Simulation summary

compound; symmetry; system; method; remark; (+1/0) thermodynamic transition level above the valence band edge [eV]; (+1/0) thermodynamic transition level below the conduction band edge [eV]
FNdS; P4/nmm; interstitial H atom; r2SCAN with HSE06 band edges; 4f levels left out; 2.13; 0.02